First-principles data

C3H7PO2 (P-1); rVV10; computed smallest valence-to-conduction band gap at the same k-point 4.029 eV
CuMoO4-III (P-1); r²SCAN (remark: not the ground state); Debye temperature derived from elastic moduli 457.6 K
Ge2 Hg1 S2 Te1 (P-3m1), P = 3 GPa; PBEsol; N(E) within ~0.2 eV of EF 0.187 states/eV per atom
Al2 Cu3 Nb1 Ni2 (P3m1); r²SCAN; volume 13.2 Å^3/atom
C2H6Zn (P2_1/c), cell parameters taken from C2H6Hg; LDA; computed bandgap energy 3.97 eV
Ag1 Cu1 Pd1 S4 (Imma); MS-B86bl (remark: doubtful: the average over energy may be far from the value at the Fermi level itself, and can even change the other way); N(E) within ~0.4 eV of EF 0.425 states/eV per atom
Bi1 Sb1 Se1 Te2 (C2); PBEsol; smallest first-neighbour distance of tellurium 2.905 Å; distance from tellurium to the furthest atom in its first coordination sphere 3.124 Å
Nb1 Pt3 (Pm-3m), cell parameters taken from NbIr3; MS2; N(E) within ~0.2 eV of EF 1.237 states/eV per atom; mean magnitude of the group velocity on the Fermi surface 2.709 10⁵ m/s